First-principles data

When Si on Hf's site next to Si on Hf's site in monoclinic HfO2 (P21/c) (charge +1, spin 1/2, about C1 symmetry, nucleus: Hf with 7 O at 2.01 to 2.27 Å, 2.27 Å from the atom with the most spin) is calculated with r²SCAN on HSE06 geometries, the net spin within the atom's Voronoi cell is -0.012 electrons.